1. PtB (space group R-3m): PBEsol E_f -0.20 eV atom⁻¹